formula	space group	functional	atomic volume [A^3/atom]
ZrNbC	P4/nmm	DFT (PBEsol)	15